First-principles data

- Si7Sn [I-42m, #121], under biaxial strain of -2% in the (001) plane: PBEsol volume per atom 21 Å3/atom
- Hg3Se2Te [Imm2, #44]: PBEsol heat of formation -0.2 eV atom⁻¹